* dissociation of an isolated RhBr(CO) molecule into Rh(CO) and Br⁻ upon capture of a free electron: B2GP-PLYP-D3(BJ)//ωB97X-D3(BJ) (remark: not checked against measurements) thermochemical threshold E<sub>th</sub>(0 K) -0.58 eV
* non-crystalline In<sub>2</sub>O<sub>3</sub>, In atom (bonded to 6 O; to 5 O without the defect; 2.61 Å from the defect) at interstitial H (charge +1; as a hydroxyl; nearest metals In at 2.6 Å, In at 2.8 Å, In at 2.9 Å, In at 3.2 Å and In at 3.3 Å): r²SCAN (remark: not checked against measurements; a learned potential made the glass; without the cell's charged background, about 0.2 eV higher per unit of positive charge; with the core hole its sign may differ) In 1s binding energy shift without final-state effects, relative to the In average in the defect-free film 0.24 eV, In 1s binding energy shift without final-state effects, relative to the same atom in the absence of the defect 0.03 eV
* N_O in amorphous In-Ga-Zn-O (In:Ga:Zn = 3:1:1), O site with Ga–O = 1.83 Å and In–O = 2.07, 2.20 Å before defect formation: HSE (remark: a learned potential made the glass; not checked against measurements, and a related check on crystals missed; one site in one model) ΔE for filling V_O with ½N<sub>2</sub> (q = 0 → -1, E<sub>F</sub> = E<sub>CBM</sub>, negative if favorable) 1.53 eV, ΔE for filling V_O with ½N<sub>2</sub> (q = +2 → -1, E<sub>F</sub> = E<sub>CBM</sub>, negative if favorable) 1.39 eV
* N2O adsorbed on Ru(0001) precovered with 1.3 dmpd per nm², 1.59 nm² cell, dmpd: 2,4-dimethylpentadienyl: optB88-vdW//rev-vdW-DF2 (remark: the same calculation in rev-vdW-DF2 missed its lab check on clean surfaces) surface binding energy of the adsorbate, E<sub>b</sub> (negative if bound) -1.53 eV
* gaseous SeH(CF3), name: hydrido(trifluoromethyl)selenium: binary-encounter-Bethe (BEB) theory on Hartree-Fock orbitals with an ωB97M-V threshold (remark: not checked against measurements) electron-impact TICS at 100 eV 7.91 Å², electron-impact TICS at 200 eV 6.83 Å², electron-impact TICS at 500 eV 4.32 Å², electron-impact TICS at 1000 eV 2.71 Å²
* slab of Si(111) whose top-layer atoms are each capped with one H, etch step (*Si)3Si• + SF4(g) → (*Si)3SiF + SF3(g) (the dangling bond taking F from SF4), cell area 1.15 nm²: r2SCAN+rVV10 (remark: a structure isn't fully relaxed; its k-points omit Γ, so the gap may be too wide) highest occupied orbital energy ε<sub>HOMO</sub> of the slab relative to E<sub>vac</sub> (post-step, any volatile product removed) -5.25 eV, vacuum-referenced energy of the slab's lowest unoccupied state after reaction and desorption of any volatile product -3.83 eV
* dissociative electron attachment to gas-phase PbF producing Pb⁻ and F: PBE0-D3(BJ)//ωB97X-D3(BJ) (remark: not checked against measurements) thermochemical threshold E<sub>th</sub>(0 K) 3.48 eV
* La2BiN [P4/nmm], r2SCAN structure: LAK + Boltzmann transport with a constant mean free path (remark: the same calculation in r2SCAN missed its lab check; without dispersion, so weakly bound layers or chains may lie too far apart; its Fermi surface is small, so slight doping could change this greatly; it has a gap, or nearly one, in some functional, so may be no metal) 295 K ordinary Hall coeff. (low field, B along a, − for electrons, + for holes) 385 ×10⁻¹⁰ m³/C, low-field ordinary Hall coeff. (295 K, B ∥ c, n-type negative) -1410 ×10⁻¹⁰ m³/C, orientationally averaged weak-field ordinary Hall coefficient at 295 K -214 ×10⁻¹⁰ m³/C